Simulation summary

Calculations on a sheet of WSTe (two layers, turned 180°, S over W) with LDA (remark: doubtful) yield an E_vac − E_VBM of 3.38 eV.